Computed values

## cleavage of the Si–O bond in Si(OH)F2-OH by aqueous H3PO4, 3 further explicit waters, etchant at 1 mol/L, associative path
r2SCAN-D4/SMD//B3LYP-D4 results
remark: this method missed its lab check
Gibbs free energy of the product complex relative to the separated reactants at 25 °C: 7.4 kJ mol⁻¹

## the aqueous cleavage of the Al-O bond of Al(OH)F(H2O)-OAl(OH)2(H2O) (a cluster model of Al2O3) by HF2⁻, 3 further explicit waters, etchant at 1 mol/L, a path on which the metal first binds the new group
LC-ωPBE-D3(BJ)/SMD//B3LYP-D4 results
remark: this method missed its lab check; includes the metal's uptake of water; the metal may hold too few waters; forms with a further bridge, which can be much lower, were left out
Gibbs free energy of the product complex relative to the separated reactants at 25 °C: -44.2 kJ mol⁻¹

## the aqueous cleavage of the Si-Si bond of SiH3-SiH3 (a cluster model of silicon) by OH⁻ with N(CH3)4⁺, 3 further explicit waters, etchant at 1 mol/L, its parts already together, associative path
PBE0-D3(BJ)/SMD//B3LYP-D4 results
remark: this method missed its lab check
Gibbs free energy of the product complex relative to the separated reactants at 25 °C: -59.5 kJ mol⁻¹

## wet-chemical Ge-Si bond oxidation in native-oxide-capped SiGe (cluster model Ge(OSiH3)3-SiH3) by aqueous HO2⁻, 3 further explicit waters, etchant at 1 mol/L, multistep oxidation
r2SCAN-D4/SMD//B3LYP-D4 results
remark: this method missed its lab check
Gibbs free energy of the product complex relative to the separated reactants at 25 °C: -470.2 kJ mol⁻¹

## the aqueous cleavage of the Hf-O bond of Hf(OH)3-OTi(OH)3 (a cluster model of doped or mixed HfO2) by H2O2 (keeping its O-O bond), 3 further explicit waters, etchant at 1 mol/L, a path on which the metal first binds the new group
PBE0-D3(BJ)/SMD//B3LYP-D4 results
remark: this method missed its lab check; includes the metal's uptake of water; the metal may hold too few waters; forms with a further bridge, which can be much lower, were left out
Gibbs free energy of the product complex relative to the separated reactants at 25 °C: -10.7 kJ mol⁻¹

## aqueous cleavage of the Si-Si bond of Si(SiH3)(NH2)(OH)-SiH3 (a cluster model of silicon with nitrogen) by OH⁻, 3 further explicit waters, etchant at 1 mol/L, associative path
ωB97M-V/SMD//B3LYP-D4 results
remark: this method missed its lab check
Gibbs free energy of the product complex relative to the separated reactants at 25 °C: -111.9 kJ mol⁻¹

## aqueous cleavage of the Si-O bond of Si(OH)3-OPO(OH)2 (a cluster model of phosphosilicate glass) by HF with H3O⁺, 3 further explicit waters, etchant at 1 mol/L, its parts already together, associative path
DLPNO-CCSD(T)/CBS//B3LYP-D4 plus ωB97M-V/SMD solvation results
remark: this method missed its lab check
Gibbs free energy of the product complex relative to the separated reactants at 25 °C: -30.1 kJ mol⁻¹

## neutral Si–N bond hydrolysis in Si(NH2)3–NHBH2 (SiBN cluster model) in water, 3 further explicit waters, in pure water, associative path
PBE0-D3(BJ)/SMD//B3LYP-D4 results
remark: this method missed its lab check
Gibbs free energy of the product complex relative to the separated reactants at 25 °C: -64.9 kJ mol⁻¹